PBEsol gives Hf3W3Ge2Si (space group P-62m) (constrained to the Ti3W3Ge2Si lattice) (remark: without LO-TO splitting) a top zone-centre optical mode of 489 cm-1.